formula & case & theory & remark & result \\
\hline
alpha-Al2O3 & Ru replacing Al, charge -2, spin 1/2, about C1 symmetry, nucleus: Al with 6 O at 1.75 to 2.02 Å, 3.53 Å from the atom with the most spin & HSE06 & this charge is never the stable one & ²⁷Al quadrupolar coupling constant -8.84 MHz; asymmetry of the EFG tensor 0.34; site spin magnetisation (Voronoi-cell integration) 0.002 electrons; site-projected net spin of p character (PAW sphere) 0.001 electrons \\
AlN & defect pair of O replacing N and S replacing N, charge +1, spin 1/2, about C1 symmetry, nucleus: Al with 4 N at 1.87 to 1.89 Å, 5.01 Å from the atom with the most spin & r2SCAN on HSE06 geometries & this charge is never the stable one & ²⁷Al quadrupolar coupling constant 1.55 MHz; site spin magnetisation (Voronoi-cell integration) 0.012 electrons \\